Calculated properties

Task: estimate the DFT-r2SCAN result for Ti3MnCo2 in P4/mmm, tetragonal.
Answer: imaginary dielectric function ε2 (interband only) at 3 eV 29 and imaginary dielectric function ε2 (interband only) at 5 eV 9.9

Task: estimate the DFT-r2SCAN result for Ag2ZnAl in Imm2, orthorhombic.
Answer: imaginary dielectric function ε2 (interband only) at 0.5 eV 21, imaginary dielectric function ε2 (interband only) at 0.75 eV 24, imaginary dielectric function ε2 (interband only) at 1 eV 21, imaginary dielectric function ε2 (interband only) at 1.25 eV 18, imaginary dielectric function ε2 (interband only) at 1.5 eV 25 and imaginary dielectric function ε2 (interband only) at 2 eV 25